{"compound": "pristine Ru(0001) slab", "system": "band of the Ru-F stretch of F bonded to Ru and W (mixed with the skeletal bend at W bonded to five F and three Ru; one mode per cell) at the reacting site before the step WF5* → WF4* + F* (earlier: WF6 dissociates at its bond to F), 1.0 nm² cell", "method": "rev-vdW-DF2", "mean length of the stretching bonds [Å]": 2.260}
{"compound": "SiO2(101) (α-cristobalite, 4.9 single silanols/nm²)", "system": "band of the symmetric Al-C stretch of CH3 bonded to Al (mixed with the rock of CH3 bonded to Al; the higher in wavenumber of 2 such; one mode per cell) at the reacting site after the step O-SiMe3* + Al2Me6 → O-Al2Me5* + SiMe4 (earlier: SiMe3(NMe2) binds at O-H and loses NMe2 as HNMe2), 1.6 nm² cell", "method": "DFT (PBEsol)", "remark": "the product may have lower forms", "mean length of the stretching bonds [Å]": 1.971}
{"compound": "pristine Mo(110) slab", "system": "band of the C-C stretch of CH3 bonded to C (one mode per cell) at the reacting site before the step Et* → CH2=CH2* + H* (earlier: Et is adsorbed alone), 1.1 nm² cell", "method": "r2SCAN+rVV10", "mean length of the stretching bonds [Å]": 1.517, "Cartesian force constant between the bond's two atoms (along the bond) [eV/Å²]": 16.9}
{"compound": "β-Si3N4(0001) with NH2 and NH coverages of 6.0 and 6.0 nm⁻²", "system": "band of the Si-N stretch of NH2 bonded to Si (one mode per cell) at the reacting site after the step N-H* + SiMe2(NMe2)2 → N-SiMe(NMe2)2* + CH4, 1.5 nm² cell", "method": "rev-vdW-DF2", "remark": "the product may have lower forms", "mean length of the stretching bonds [Å]": 1.736}
{"compound": "hydroxylated (001) surface of monoclinic ZrO2 with 7.5 bridging OH groups per nm²", "system": "band of the O-H stretch of OH bonded to two Zr (4 modes per cell), 1.1 nm² cell", "method": "r2SCAN+rVV10", "mean length of the stretching bonds [Å]": 0.961, "Cartesian force constant between the bond's two atoms (along the bond) [eV/Å²]": 49.5}
{"compound": "mixed adlayer of H2S, SH and H on sphalerite-structure ZnS(110), formed by adsorbing one molecule per top-layer Zn and dissociating a third of the molecules", "system": "band of the S-H stretch of hydrogen-bonded SH2 bonded to Zn (the higher in wavenumber of 2 such; one mode per cell) at the reacting site before the step S-H* + HfCl4 → S-HfCl3* + HCl, 1.2 nm² cell", "method": "rev-vdW-DF2", "mean length of the stretching bonds [Å]": 1.390}
{"compound": "Si(100)-(2×1), with one H on each dimer atom", "system": "band of the symmetric C-H stretch of CH3 bonded to C (4 modes per cell) at the reacting site after the step Si-H* + Ir(acac)3 → Si-Ir(acac)2* + Hacac, 1.2 nm² cell", "method": "DFT (PBEsol)", "remark": "the product may have lower forms", "mean length of the stretching bonds [Å]": 1.104}
{"compound": "bare Ir(111)", "system": "band of the antisymmetric Mo-F stretch of F bonded to Mo (the lower in wavenumber of 2 such; one mode per cell) at the reacting site after the step MoF6 → MoF5* + F*, 1.0 nm² cell", "method": "r2SCAN+rVV10", "remark": "the product may have lower forms", "mean length of the stretching bonds [Å]": 1.839, "Cartesian force constant between the bond's two atoms (along the bond) [eV/Å²]": 24.6}
{"compound": "adsorbate-free Ge(001)-(2x1)", "system": "band of the Si-H stretch of SiH2 bonded to C and Ge (2 modes per cell) at the reacting site after the step SiH3CH3(g) → SiH2CH3* + H* (at the two atoms of one dimer (bare Ge and bare Ge)), 2.6 nm² cell", "method": "DFT (PBEsol)", "remark": "the product may have lower forms", "mean length of the stretching bonds [Å]": 1.502}
{"compound": "pristine Rh(111) slab", "system": "band of the C-H stretch of CH bonded to two C and Ru (5 modes per cell) at the reacting site after the step RuCp2 → Ru(C5H5)* + C5H5*, 1.0 nm² cell", "method": "r2SCAN+rVV10", "remark": "the product may have lower forms", "mean length of the stretching bonds [Å]": 1.080, "Cartesian force constant between the bond's two atoms (along the bond) [eV/Å²]": 34.0}
{"compound": "HfO2(-111) (monoclinic, hydroxylated, terminal OH 2.3/nm², bridging OH 2.3/nm²)", "system": "band of the O-H stretch of hydrogen-bonded OH bonded to two Hf (the higher in wavenumber of 2 such; one mode per cell) at the reacting site after the step O-H* + Si(nPr)Cl3 → O-Si(nPr)Cl2* + HCl, 1.3 nm² cell", "method": "r2SCAN+rVV10", "remark": "the product may have lower forms", "mean length of the stretching bonds [Å]": 0.982, "Cartesian force constant between the bond's two atoms (along the bond) [eV/Å²]": 40.0, "hydrogen-bond length from H to O [Å]": 1.87}
{"compound": "clean AlN(10-10) slab", "system": "band of the Al-N stretch of N bonded to Al and two C (one mode per cell) at the reacting site after the step Hf(NMe2)4 → Hf(NMe2)3* + NMe2*, 0.9 nm² cell", "method": "r2SCAN+rVV10", "remark": "the product may have lower forms", "mean length of the stretching bonds [Å]": 1.889, "Cartesian force constant between the bond's two atoms (along the bond) [eV/Å²]": 10.6}